- tetragonal CSi$_{5}$N$_{8}$ (space group I$\bar{4}$), uniaxially strained by -1.5% along [001]: DFT (LDA) theoretical VBM–CBM gap 2.17 eV